Computed values

| compound | symmetry | functional | bulk modulus B [GPa] |
|---|---|---|---|
| In6Si2O7 | P-3 | DFT-r2SCAN | 27 |